Computed values

crystal	case	method	RPA total energy of the NaCl-type polymorph relative to this structure [meV atom⁻¹]	magnitude of the RPA total-energy difference relative to the rocksalt (B1) phase [meV atom⁻¹]
beta-HgS	-	the RPA on a second structure type (on r2SCAN's orbitals)	130	130
B3 MgSe	type: rock salt	the RPA on a second structure type (on r2SCAN's orbitals)	-10	10